NbLiO3 (Pna21); PBEsol (remark: doubtful); mh* (harmonic average over directions): 4.553 m0
AlInN2 (P3m1), cell parameters taken from GaAlN2; r2SCAN; mh* (harmonic average over directions): 0.671 m0